Compound  System  Functional  Remark  Result
SiCl4 adsorbed on bare rutile TiO2(110)  coverage 0.87 per nm², intact  r2SCAN+rVV10  at best metastable, as a reacted form is lower in r2SCAN+rVV10  shortest adsorbate–surface Cl–Ti distance 2.95 Å; largest-magnitude change in Si-Cl bond length on adsorption (signed) -0.022 Å
(0001) face of ruthenium with 25% of its hcp hollows filled by oxygen in a 2×2 superstructure  Si atom (in Cl2Si; bonded to 2 Cl, and to O and Ru of the surface) of reacted SiCl4 (split into Cl2Si (on O and Ru) and 2 × Cl (on Ru)), surface concentration Γ = 0.99 nm⁻²  RPBE ΔSCF on r2SCAN+rVV10 geometries  not checked against measurements; other products may be lower  Si 2p3/2 CLS relative to Si coordinated to 4 Cl in an isolated SiCl₄ molecule, with the pre-adsorption surface work function added -4.12 eV